intermetallic CoNiAl [Cm], (001) plane strained biaxially by +2% / PET-OMat-S (machine-learned potential) / strain energy: 6.503 meV atom⁻¹ / average in-plane stress (σ_xx + σ_yy)/2 (tensile > 0): 4.342 GPa
CuHFCl [R3m], biaxially strained by +2% in the (0001) plane, cell otherwise fixed / PBE+D3(BJ) / strain energy: 3.997 meV atom⁻¹ / average in-plane stress (σ_xx + σ_yy)/2 (tensile > 0): 1.777 GPa
ordered Ga0.25Al0.75N [P3m1], (0001) plane strained biaxially by -1% / GGA-PBE / strain energy: 3.140 meV atom⁻¹ / average in-plane stress (σ_xx + σ_yy)/2 (tensile > 0): -4.499 GPa
cubic tungstia, (001) plane strained biaxially by +0.5% / GGA-PBE / strain energy: 1.391 meV atom⁻¹ / average in-plane stress (σ_xx + σ_yy)/2 (tensile > 0): 3.189 GPa
Li9Ge4 (lithium germanide) [P63/mmc], under uniaxial strain of +2.4% in the [0001] direction, other dimensions fixed / PET-MAD-S 1.6 (machine-learned potential) / strain energy: 2.830 meV atom⁻¹ / σ (uniaxial, tension positive): 2.329 GPa
Fe3Co3S8 (iron cobalt sulfide) [R-3m], biaxially strained by +3% in the (0001) plane, cell otherwise fixed / SevenNet-0 (machine-learned potential) / strain energy: 20.81 meV atom⁻¹ / average in-plane stress (σ_xx + σ_yy)/2 (tensile > 0): 7.095 GPa
GeTi3O8 [P312], under uniaxial strain of -4.5% in the [0001] direction / GGA-PBEsol / strain energy: 10.27 meV atom⁻¹ / σ (uniaxial, tension positive): -3.063 GPa
GaAl [C2/m], +2% biaxial strain in the (001) plane / MACE-MPA-0 (machine-learned potential) / strain energy: 2.849 meV atom⁻¹ / average in-plane stress (σ_xx + σ_yy)/2 (tensile > 0): 1.261 GPa
YSc2N3 [P-3m1], -1% uniaxial strain along [0001] / PET-OMat-S+D3(BJ) (machine-learned potential) / strain energy: 1.398 meV atom⁻¹ / σ (uniaxial, tension positive): -3.579 GPa
MgZn2O3 (magnesium zinc oxide) [Cm], biaxially strained by +2.4% in the (100) plane, cell otherwise fixed / SevenNet-0 (machine-learned potential) / strain energy: 12.08 meV atom⁻¹ / average in-plane stress (σ_xx + σ_yy)/2 (tensile > 0): 6.230 GPa
Hf2ZrNbO8 [Pmm2], -1.2% biaxial strain in the (010) plane / GGA-PBE / strain energy: 2.840 meV atom⁻¹ / average in-plane stress (σ_xx + σ_yy)/2 (tensile > 0): -3.490 GPa
A15 trimolybdenum silicide [Pm-3n], [110]–[001] shear strain: +1.5% / GGA-PBEsol / strain energy: 1.229 meV atom⁻¹ / tangential stress: 1.809 GPa
HfZrO4 [Pmmn], +0.8% biaxial strain in the (001) plane / MACE-MPA-0 (machine-learned potential) / strain energy: 2.440 meV atom⁻¹ / average in-plane stress (σ_xx + σ_yy)/2 (tensile > 0): 4.194 GPa
intermetallic PtCo2Ni [P3m1], under uniaxial strain of -0.8% in the [1-100] direction / MACE-MPA-0 (machine-learned potential) / strain energy: 0.676 meV atom⁻¹ / σ (uniaxial, tension positive): -2.162 GPa
kieserite-type MgH2SeO5, under uniaxial strain of +1.5% in the [010] direction / GGA-PBE / strain energy: 0.351 meV atom⁻¹ / σ (uniaxial, tension positive): 0.878 GPa
monoclinic lithium metatitanate, (100) plane strained biaxially by +1% / PET-MAD-S 1.6 (machine-learned potential) / strain energy: 1.111 meV atom⁻¹ / average in-plane stress (σ_xx + σ_yy)/2 (tensile > 0): 1.952 GPa
ScGe2SbTe5 [P3m1], -2% biaxial strain in the (0001) plane / rev-vdW-DF2 / strain energy: 6.397 meV atom⁻¹ / average in-plane stress (σ_xx + σ_yy)/2 (tensile > 0): -1.764 GPa
ordered Sc0.5Al0.5N [P4/mmm], under uniaxial strain of +2% in the [100] direction / rSCAN / strain energy: 5.368 meV atom⁻¹ / σ (uniaxial, tension positive): 8.579 GPa
Mn6RuPtN2 (manganese ruthenium platinum nitride) [P4/mmm], (001) plane strained biaxially by -1.5% / MACE-MPA-0 (machine-learned potential) / strain energy: 4.744 meV atom⁻¹ / average in-plane stress (σ_xx + σ_yy)/2 (tensile > 0): -4.779 GPa
iron digermanide [Fmmm], biaxially strained by +2% in the (110) plane, cell otherwise fixed / CHGNet 0.3.0 (machine-learned potential) / strain energy: 5.939 meV atom⁻¹ / average in-plane stress (σ_xx + σ_yy)/2 (tensile > 0): 3.275 GPa
Rb4PtPdF12 (rubidium platinum palladium fluoride) [R-3m], biaxially strained by -2.4% in the (0001) plane, cell otherwise fixed / GGA-PBE / strain energy: 2.887 meV atom⁻¹ / average in-plane stress (σ_xx + σ_yy)/2 (tensile > 0): -0.957 GPa
octalithium stannate [R-3], (10-10) plane strained biaxially by -1% / rigid-ion Morse (force field) / strain energy: 1.045 meV atom⁻¹ / average in-plane stress (σ_xx + σ_yy)/2 (tensile > 0): -1.857 GPa
ordered Cd0.5Hg0.5Se [P-4m2], (001) plane strained biaxially by -0.5% / Stillinger-Weber (force field) / strain energy: 0.338 meV atom⁻¹ / average in-plane stress (σ_xx + σ_yy)/2 (tensile > 0): -0.396 GPa
NbMoN2 (niobium molybdenum nitride) [P-6m2], [0001]–[1-100] shear strain: +2.25% / PET-OMat-S (machine-learned potential) / strain energy: 4.076 meV atom⁻¹ / tangential stress: 5.480 GPa